{"compound": "Cs2SnTe4Zn", "space_group": "Cc", "method": "r²SCAN+rVV10", "density [g/cm³]": 4.88, "energy above competing phases [meV/atom]": -9, "cohesive energy [eV/atom]": 2.89}